The band of the torsion of OH bonded to Si (one mode per cell) at the reacting site before the step Zn-O-H* + Hf(NMe2)4 → Zn-O-Hf(NMe2)3* + HNMe2 (earlier: ZnMe2 binds at O-H and loses Me as CH4, then H2O replaces the grafted group's Me with OH, releasing CH4) on (101) surface of α-cristobalite SiO₂ with 4.9 Q³ silanols/nm² (1.6 nm² cell) was studied in DFT-PBEsol (remark: not checked against measurements; rough, from few k-points), where its infrared intensity (per cell, summed over both in-plane directions) equals 200 km/mol.